First-principles data

1. ordered PtS$_{1.5}$Te$_{0.5}$ (#156), As$_{\mathrm{S}}$ defect (site 2 of 3), 1 in 12: MS2 density of electronic states g(E) within roughly 0.4 eV on either side of the Fermi level 0.251 states/eV per atom
2. Nb$_3$Sb (#131), Pb$_{\mathrm{Sb}}$ defect, under -2.4% of biaxial strain in the (001) plane, 12.5% Pb: LDA (remark: doubtful) density of electronic states g(E) within roughly 0.4 eV on either side of the Fermi level 0.602 states/eV per atom